| Compound | Method | Remark | Static relative permittivity |
|---|---|---|---|
| amorphous Si41B24Al18La17 oxynitride with 18% N | DFT (r2SCAN) | a learned potential made the glass | 8.57 |
| amorphous La62Si23Hf9Al6 oxide | DFT (r2SCAN) | a learned potential made the glass | 17.9 |
| amorphous Zr47Hf31Si16Ti6 oxide | DFT (r2SCAN) | a learned potential made the glass | 16.6 |
| amorphous Al61Si34Ti5 oxide | DFT (r2SCAN) | a learned potential made the glass | 7.33 |
| a-Ga2O3–In2O3–SnO2–ZnO (21.3 mol% Ga2O3, 20.6 mol% In2O3, 41.1 mol% SnO2, 17 mol% ZnO) | DFT (r2SCAN) | a learned potential made the glass | 16.6 |
| a-Si0.89Zr0.11O0.33N1.11 | DFT (r2SCAN) | a learned potential made the glass | 9.56 |
| amorphous Al72Zr22Hf6 oxynitride with 37% N | DFT (r2SCAN) | a learned potential made the glass | 13.5 |
| amorphous ZnO/In2O3-doped SnO2 (14.4 mol% ZnO and 3.1 mol% In2O3) | DFT (r2SCAN) | a learned potential made the glass | 15.9 |
| a-Al0.51Y0.31Hf0.18O1.08N0.34 | DFT (r2SCAN) | a learned potential made the glass | 14.7 |
| a-La0.55Si0.24Zr0.21O0.79N0.62 | DFT (r2SCAN) | a learned potential made the glass | 24.3 |
| a-Al2O3–MgO–SiO2 (51.5 mol% Al2O3, 33.3 mol% MgO, 15.2 mol% SiO2) | DFT (r2SCAN) | a learned potential made the glass | 8.32 |
| a-SnO2–Ga2O3–Al2O3–ZnO (74.3 mol% SnO2, 16.2 mol% Ga2O3, 3.6 mol% Al2O3, 6 mol% ZnO) | DFT (r2SCAN) | a learned potential made the glass | 13.6 |
| a-Si0.7Zr0.16Mg0.14O0.43N0.95 | DFT (r2SCAN) | a learned potential made the glass | 9.96 |
| a-Te51Sb18Ge16As15 | DFT (r2SCAN) | a learned potential made the glass | 32.6 |
| a-SiO2–B2O3–Li2O (80.2 mol% SiO2, 10.2 mol% B2O3, 9.6 mol% Li2O) | DFT (r2SCAN) | a learned potential made the glass | 4.50 |
| a-Al2O3–MgO–TiO2 (40.8 mol% Al2O3, 29.6 mol% MgO, 29.6 mol% TiO2) | DFT (r2SCAN) | a learned potential made the glass | 12.4 |
| amorphous La43Ga37Nb20 oxide | DFT (r2SCAN) | a learned potential made the glass | 18.8 |
| a-SnO2–In2O3–SiO2–HfO2 (43.8 mol% SnO2, 18.3 mol% In2O3, 27.2 mol% SiO2, 10.7 mol% HfO2) | DFT (r2SCAN) | a learned potential made the glass | 12.6 |
| a-Se59Ge26As15 | DFT (r2SCAN) | a learned potential made the glass | 9.64 |
| a-Al0.59Hf0.26Si0.15ON0.47 | DFT (r2SCAN) | a learned potential made the glass | 11.5 |
| a-Al2O3–HfO2–TiO2 (43.9 mol% Al2O3, 47.5 mol% HfO2, 8.6 mol% TiO2) | DFT (r2SCAN) | a learned potential made the glass | 12.8 |
| amorphous Si48H29N23 at 2.464 g/cm³ | DFT (r2SCAN) | a learned potential made the glass | 10.9 |
| amorphous In71Si24Sn5 oxide | DFT (r2SCAN) | a learned potential made the glass | 12.0 |
| a-La0.5Al0.4Hf0.1O0.93N0.42 | DFT (r2SCAN) | a learned potential made the glass | 19.8 |
| amorphous Si56Zr23Sr16Mg5 oxynitride with 54% N | DFT (r2SCAN) | a learned potential made the glass | 13.0 |
| a-Ta2O5–GeO2–TiO2 (49.3 mol% Ta2O5, 25.4 mol% GeO2, 25.4 mol% TiO2) | DFT (r2SCAN) | a learned potential made the glass | 16.9 |
| amorphous Al65Si35 oxynitride with 18% N | DFT (r2SCAN) | a learned potential made the glass | 8.04 |
| a-HfO2–Ta2O5–Y2O3 (61.1 mol% HfO2, 22.9 mol% Ta2O5, 16 mol% Y2O3) | DFT (r2SCAN) | a learned potential made the glass | 20.1 |
| amorphous Ga46Zn34Sn20 oxide | DFT (r2SCAN) | a learned potential made the glass | 12.2 |
| a-SiO2–CaO (72 mol% SiO2, 28 mol% CaO) | DFT (r2SCAN) | a learned potential made the glass | 6.28 |
| a-HfO2–Al2O3–SiO2 (61 mol% HfO2, 22 mol% Al2O3, 17.1 mol% SiO2) | DFT (r2SCAN) | a learned potential made the glass | 12.6 |
| a-S44Sb39Se17 | DFT (r2SCAN) | a learned potential made the glass | 20.9 |